First-principles data

Task: estimate the MS2 result for the (11-20) surface of MgCdSSe (P3m1) (6.2 Å film).
Answer: E_vac − E_CBM 3.44 eV

Task: estimate the PW91 result for a (0001)-oriented slab of LiNbO3 (lithium niobate) (slab thickness of about 9 Å).
Answer: E_vac − E_CBM 2.92 eV